First-principles data

An O atom (bonded to 1 In, 2 Ga and 1 Zn; 2.74 Å from the defect) at an O vacancy holding two H (charge 0; as two H on metals; the missing O was bonded to 1 In, 1 Ga and 2 Zn; nearest metals Ga at 1.9 Å, Zn at 2.2 Å, In at 2.4 Å, Zn at 2.5 Å and Ga at 3.5 Å) in amorphous InGaZnO4 cooled from the melt at 3 K/ps was studied in LAK on r²SCAN geometries (remark: such values missed their lab check; a learned potential made the glass), where its quadrupole coupling C_Q of ¹⁷O equals -3.91 MHz.